Within HSE06, triclinic Zr2TaNb5O12 in P1 is found to have a formation energy from the elements of -2.78 eV/atom.